Simulation summary

ceria (cerium(IV) oxide), [111] axis strained uniaxially by +2% by LAK => strain energy per atom 1.882 meV/atom, applied uniaxial stress (σ > 0 for tension) 2.509 GPa
wurtzite gallium(III) nitride [P6_3mc], (0001) plane strained biaxially by -2.25%, remaining dimensions unchanged by Tersoff (force field) => strain energy per atom 19.02 meV/atom, mean in-plane stress (negative in compression) -12.49 GPa
CuAu-ordered AlGaN2, (001) plane strained biaxially by +0.5% by PBE+D3 => strain energy per atom 0.388 meV/atom, mean in-plane stress (negative in compression) 1.328 GPa
cubic gallium(III) arsenide, (001) plane strained biaxially by +3% by Tersoff (force field) => strain energy per atom 15.80 meV/atom, mean in-plane stress (negative in compression) 3.569 GPa
B2NAs [P-4m2], -1% biaxial strain in the (001) plane by optB86b-vdW => strain energy per atom 2.712 meV/atom, mean in-plane stress (negative in compression) -4.436 GPa
rock-salt barium monoselenide [Fm-3m], (001) plane strained biaxially by +1% by SevenNet-0+D3(BJ) (machine-learned potential) => strain energy per atom 2.133 meV/atom, mean in-plane stress (negative in compression) 0.930 GPa
B3 beryllium sulphide, [111] axis strained uniaxially by -1.5% by PET-OMAD-S (machine-learned potential) => strain energy per atom 1.927 meV/atom, applied uniaxial stress (σ > 0 for tension) -2.865 GPa
LaB6 [Pm-3m], +2% uniaxial strain along [001] by SevenNet-0 (machine-learned potential) => strain energy per atom 3.565 meV/atom, applied uniaxial stress (σ > 0 for tension) 5.573 GPa